According to B3LYP-D4/C-PCM with no outer waters, the aqueous [Hg(NH2OH)(OH)(H2O)2]⁺ ion (distorted seesaw, singlet, ligand bound by 1 amine N, protonated at O on N; ligand, in any protonation state: hydroxylamine) has a Hg–N(amine) distance of 2.127 angstrom, a d(Hg–OH) of 2.009 angstrom, a shortest Hg–O(aqua) bond length of 2.701 angstrom and a longest Hg–OH2 bond length of 2.717 angstrom.